compound	symmetry	system	theory	remark	result
Th solute occupying a host-atom site in the Σ5 (210)/[001] symmetric tilt GB of fcc Ir	-	GB doped with 1 Th per 0.17 nm², tension along z (GB normal) at 0 K, εxx = εyy = 0, 30-site bicrystal, min. width 3.9 Å, inter-GB distance 13 Å, εzz referred to the undoped bicrystal length, σzz > 0 for tension	RPBE	not fully relaxed	normal stress (at 24% strain) 13.1 GPa
bare Ru(0001)	-	C atom (bonded to H, 2 C and Co; C-C 1.46 Å, C-Co 2.11 Å) of intact adsorbed CoCp2, coverage 0.99 per nm²	RPBE ΔSCF on r²SCAN+rVV10 geometries	not checked against measurements; may be in another magnetic state	core-level C 1s binding-energy shift (relative to C bonded to 4 H in gaseous CH4, after adding the adsorbate-free surface's work function) -0.97 eV
bare NiO(100) surface	-	etch step *OH + *OH → *O + H2O(g) (H2O forming from OH and a neighbouring OH; once the site has reacted with 2 HBr), 1.38 nm² slab cell	RPBE//r²SCAN+rVV10	not checked against measurements; a higher saddle may lie on the way; includes a rearrangement after desorption; no Hubbard U; the initial surface may have a lower form	overall barrier (largest rise from any state to a later one, desorption included) 0.83 eV
reaction AlH(dmap)* → Al(dmap)* + H* on Al-terminated NiAl(100)	-	dmap: 1-dimethylamino-2-propoxide	optB88-vdW//rev-vdW-DF2	this method puts whole depositions too far uphill	reaction energy (each species adsorbed separately) -0.04 eV
formation of [Fe(C6H15NO3)(H2O)5]³⁺ from [Fe(H2O)6]³⁺ and C6H15NO3 in water with loss of H2O	-	ligand, in any protonation state: triethanolamine	ωB97M-V/SMD//B3LYP-D4 with 12 explicit outer waters	this method missed its lab check; the method's mean absolute error on like measurements is 2.5 log units	log10 of the binding constant at 25 °C 8.2; standard Gibbs energy of reaction at 25 °C -46.7 kJ/mol
reaction Al(CH3CH(CH2)CH3)2(Cp)* → Al(CH3CH(CH2)CH3)(Cp)* + CH3CH(CH2)CH3* on Al-terminated D023-ZrAl3(110)	-	-	harmonic transition-state theory on optB88-vdW//rev-vdW-DF2	the same calculation in rev-vdW-DF2 missed its lab check on barriers	log10 of the forward rate constant in s⁻¹ (200 °C) 10.8; log10 of the forward rate constant in s⁻¹ (300 °C) 11.1; log10 of the forward rate constant in s⁻¹ (400 °C) 11.3; log10 of the backward rate constant in s⁻¹ (300 °C, per site at unit coverages) 6.8; log10 of the reaction probability per collision from the gas (300 °C) 0.0
zinc-blende InP	F-43m	Li on In's site, charge -2, Td symmetry, local vibrational mode: the 2nd highest of 3, mostly of atoms other than the defect's Li, in a phonon gap	r2SCAN meta-GGA	-	share of the mode's kinetic energy (on a P 2.46 Å from the defect's Li) 0.20; share of the mode's kinetic energy (on a P 2.45 Å from the defect's Li, the highest in share of 3 such) 0.19; share of the mode's kinetic energy (on a P 2.45 Å from the defect's Li, the 2nd highest in share of 3 such) 0.19; share of the mode's kinetic energy (on a P 2.45 Å from the defect's Li, the 3rd highest in share of 3 such) 0.18
hydroxylated anatase TiO2(001), with 4.7 terminal OH per nm²	-	C atom (bonded to 3 H and N; 2.0 Å above the adsorbate-free surface's top heavy atom; one of 2 alike) of intact adsorbed HfCp(NMe2)3, coverage 0.78 per nm²	PBEsol ΔSCF on r²SCAN+rVV10 geometries	not checked against measurements; the real surface's full reconstruction is left out; at best metastable, as a reacted form is lower	core-level C 1s binding-energy shift (relative to C bonded to 3 H and N in gaseous HfCp(NMe2)3) -0.51 eV
wurtzite aluminum nitride	P63mc, No. 186	Al antisite on the N site (AlN), total magnetization (μB): 1 for q = +3, 0 for q = +2, metastable minimum for q = +2	HSE06 hybrid DFT	one charge is never the lowest (negative U)	transition level above valence band (+3/+2) 2.49 eV; transition level below conduction band (+3/+2) 3.10 eV
Si0.5Ge0.5(100)-(2×1), with one Cl on each dimer atom	-	etch step H(g) → H (on its neighbour Si), with the surface's Si-Si parted (the first reaction of H• near the Si-Si back bond of (*GeCl)(*Si)2SiCl), near the site: one Si atom starts bonded to Si at 2.36, Si at 2.36, Si at 2.39, Ge at 2.41 Å, 1.22 nm² cell	HSE06-D3(BJ)//r²SCAN+rVV10 with a ωB97M-V cluster correction	r2SCAN+rVV10 missed its lab check on barriers; another bond may react more easily; one random arrangement of the alloy; semilocal DFT tends to lower or remove radicals' barriers; the saddle may be that of another motion	activation barrier (from the adsorbed state) 0.06 eV; transition-state energy (relative to the separated reactants) 0.05 eV; reverse barrier 1.01 eV; overall barrier (largest rise from any state to a later one) 0.06 eV
hydrolysis of the Si–O bond in the SiO2 cluster model SiF3-OSi(OH)3 by H2O in aqueous solution	-	1 M etchant, no further explicit water, associative path	PBE0-D3(BJ)/SMD//B3LYP-D4	this method missed its lab check	Gibbs energy of the reactant complex relative to the separated reactants (25 °C) 3.7 kJ/mol; Gibbs energy of the first transition state relative to the separated reactants (Si-O forms, 25 °C) 25.2 kJ/mol; Gibbs energy of the first intermediate relative to the separated reactants (adduct, 25 °C) 20.4 kJ/mol; Gibbs energy of the second transition state relative to the separated reactants (H transfer, 25 °C) 112.3 kJ/mol; Gibbs energy of the second intermediate relative to the separated reactants (adduct, 25 °C) 43.1 kJ/mol; Gibbs energy of the third transition state relative to the separated reactants (Si-O breaks, 25 °C) 44.3 kJ/mol
bare Cu2O(111) surface	-	surface Cu atom (bonded to O; 3.2 Å below the adsorbate-free surface's top heavy atom; one of 6 alike) beside reacted AlMe3 (split into CH3Al (on O), CH3 (on O) and CH3CuO (with CuO from the slab, with no bond to the surface)), 0.81 nm⁻² coverage	HSE06 ΔSCF on r²SCAN+rVV10 geometries	its lab check passed, but had no case like this; another termination may be more stable; the surface is metastable, as it has a lower form; includes a rearrangement of the slab; its calibration, in a metal, may not carry over; other products may be lower; less sure for a transition metal in a compound	core-level Cu 2p3/2 binding energy (from the vacuum level of the adsorbate-free surface, calibrated to one measured line) 937.43 eV
Cu(111) (clean surface)	-	C atom (bonded to 3 H and C; one of 6 alike) of intact adsorbed SiH2(NHtBu)2, 0.67 nm⁻² coverage	r²SCAN on r²SCAN+rVV10 geometries	-	Bader charge of C (ground state) 0.04 e; range of the initial-state C 1s shifts over the like atoms (highest less lowest) 0.38 eV
hexagonal La2O3	P-3m1	Hf on La's site next to interstitial H, charge -1, spin 1/2, about Cs symmetry, nucleus: La with 7 O at 2.34 to 2.76 Å, 3.75 Å from the atom with the most spin	PBEsol on HSE06 geometries	hardly checked against measurements for such a metal; a lower, rearranged state exists; the cell is far too small for this state; the orbital term is left out, and may be large; the isotropic part lacks core polarization	isotropic ¹³⁹La hyperfine coupling a 20.6 MHz; axial ¹³⁹La hyperfine coupling b (A∥ = a + 2b) 5.95 MHz
θ-phase TaN(0001) with one monolayer of NH occupying the lattice sites of the next N layer	-	reaction N-Ta(NtBu)(NEt2)2* + NH2 → N-Ta(NtBu)(NEt2)(NEtCHMe)* + NH3 (hydrogen abstraction by a radical; following N-H* + Ta(NtBu)(NEt2)3 → N-Ta(NtBu)(NEt2)2* + HNEt2; the grafted Ta is bonded to one N of the surface), in-plane supercell area 0.89 nm²	r²SCAN+rVV10	a structure isn't fully relaxed; its electronic state is in doubt	zero-point correction to the transition-state energy (relative to the separated reactants) 0.00 eV; zero-point correction to the adsorption energy before reaction 0.04 eV; zero-point correction to the reaction energy (from the separated reactants to the separated products) 0.04 eV
parallel bilayer of CdI2 in AbC CaB stacking	-	stacking notation starts at the bottom, capitals mark anions	HSE06-D3(BJ) on r²SCAN+rVV10 geometries	not checked against measurements; sensitive to the layer spacing, which this method didn't relax	energy relative to AbC AbC stacking 109.58 meV per unit cell